At the r²SCAN level, the point defect Va_Ga^{×} in orthorhombic Ga2SiV5 in Fmmm (32-atom simulation cell) shows a mean outward relaxation of the nearest neighbours around the defect of -0.066 angstrom and a maximum displacement of a host atom from its unrelaxed position of 0.240 angstrom.
According to r²SCAN, tetragonal Br2Cl4Cs2Ir in I4/mmm has an electronic DOS in a window of about ±0.4 eV centered on the Fermi energy of 0.544 states/eV per atom, a spin polarization near EF of -56.50 % and a max. atomic spin moment ms of 0.565 μ_B.
At the r²SCAN level, the tetragonal Al5CuIrNi3 (110) surface in P4mm (4.1 Å thick) shows an E_surf of 1.76 J/m2.
At the r²SCAN level, the 211 MAX phase AlCTa2 (11-20) surface (4.6 Å thick) (remark: doubtful) shows an electronic DOS in a window of about ±0.2 eV centered on the Fermi energy of 0.384 states/eV per atom.